First-principles data

formula, symmetry, system, theory, remark, result
InTi5N4, P63/mmc, -, r2SCAN, -, K0 213 GPa
MnP-type PtGe, Pnma, (011) surface, the study of adsorption in BEEF-vdW (on RPBE's structures), -, BEEF-vdW uncertainty in the adsorption energy of CO 0.15 eV
(10-10)-oriented Ta4AlC3 MAX phase surface, -, -, r2SCAN, -, r2SCAN molecular adsorption energy of NH3 -1.11 eV
ordered ZnTe0.25Se0.5S0.25, I-42m, -, HSE06+D3, -, calculated minimum vertical gap between the valence and conduction bands 2.52 eV; calculated band gap with SOC 2.38 eV; crystallographic density Dx 5.32 g/cc; formation energy with respect to competing phases 19 meV/atom
CoNiAs, P-62m, -, r2SCAN, -, crystallographic density Dx 8.98 g/cc; cohesive energy 4.23 eV per atom; Fermi-level density of states 0.314 per eV per atom
Hf3BN2, Immm, -, r2SCAN, -, enthalpy of formation -1.57 eV per atom
ordered Mg0.25Cd0.25Zn0.5Te, I-4, neutral Zn vacancy, r2SCAN+rVV10, -, total magnetic moment change ΔM upon vacancy formation 0.00 μ_B
Sc3InN2, P63/mmc, anion: N, r2SCAN, -, ΔE_hydrolysis (to NH3) -3.41 eV per H₂O
(111)-oriented Dy4CrGa12 surface, Im-3m, -, RPBE, "on the Dy4Ga9 side of (111), next to Cr and Dy, at a higher saddle than the lowest, with the bond at 1.23 Å", ETS for N2 dissociation in RPBE 0.91 eV
Mg30CdZnO32, P4/mmm, -, r2SCAN, -, enthalpy of formation -2.86 eV per atom
Hf4NbN4, I4/m, -, PBEsol, -, magnetic moment 0.00 Bohr magnetons per atom
(0001)-oriented Y2Zn2Te surface, P-6m2, -, r2SCAN, -, vacuum work function 4.35 eV
Sb2Te2S, R-3m, start: HSE06, GW (G0W0@HSE06), -, calculated band gap 0.22 eV
Fe4AlSi3, P4/mmm, -, r2SCAN, -, lowest energy change on exchanging the positions of two dissimilar atoms -0.01 eV
Cu2HgSiSeS3, Cm, -, r2SCAN, -, electronic dielectric permittivity εel (r2SCAN meta-GGA) 8.92
YMn7O12, Im-3, -, r2SCAN, -, G 80 GPa; E 212 GPa
Ba3Y(BO3)3, R-3, (02-21) surface, r2SCAN, perhaps lowered by a distortion, surface energy per unit area 0.86 J m⁻²
cryolite-type sodium hexafluoronickelate(III), -, -, r2SCAN+rVV10, -, max. atomic moment 2.19 μ_B; μ_0M_s 0.00 T; energy by which FM order is favored over the best competing order -1 meV per magnetic atom
(310)-oriented PrPt2Zn4 surface, P42/mnm, -, r2SCAN, -, vacuum work function 3.71 eV
InSbTe2, R-3m, -, r2SCAN+rVV10, -, atomic volume 31.3 Å^3/atom
(021)-oriented AgCd3GaS5 surface, P1, atoms: as cut, r2SCAN+rVV10, -, ionisation potential from a semi-local functional 5.43 eV; electron affinity (semilocal DFT) 3.98 eV
GeSi26C27, F-43m, -, r2SCANh, -, enthalpy of formation -0.29 eV per atom
Nb6AuIn, Pm-3, -, r2SCAN, -, G 48 GPa; E 131 GPa
(211)-oriented Ti6InBi surface, Pm-3, -, RPBE, -, oxygen adsorption energy calculated with the RPBE functional -3.32 eV; CO adsorption energy (RPBE) -2.95 eV; ΔE(*O) − ΔE(*CO) (GGA-RPBE) -0.37 eV
ordered InAs0.75P0.25, Pmm2, -, HSE06, -, "αV/3 (300 K, full QHA, HSE06) 5.4 ×10⁻⁶ K⁻¹; proportion of the positive thermal expansion contribution cancelled by negative-Grüneisen phonons at 300 K in HSE06 21 %"
HgGaSbTe, R3m, -, HSE06, -, calculated band gap 0.14 eV
(0001)-oriented terbium monobromide surface, R-3m, -, r2SCAN+D4, -, vacuum work function 4.72 eV
Pr2Ti3O8Br2, Pbcn, -, "the study of doping limits (r2SCAN, against HSE06's band edges)", -, "E_CBM − E_pin for n-type doping 0.00 eV; lowest Fermi level attainable by p-type doping, referenced to the VBM 1.05 eV"
Au3TiTe4, P-43m, -, r2SCAN+rVV10, -, magnetic moment 0.00 Bohr magnetons per atom
NiZr12Sn3O32, Fmm2, non-spin-polarized, r2SCAN, -, atomic volume 11.3 Å^3/atom
TiV3N4, Pm-3m, neutral N vacancy, r2SCAN, -, total magnetic moment change ΔM upon vacancy formation 0.00 μ_B
Li4Cu3Ni3Te2O16, R32, -, r2SCAN, -, enthalpy of formation -1.28 eV per atom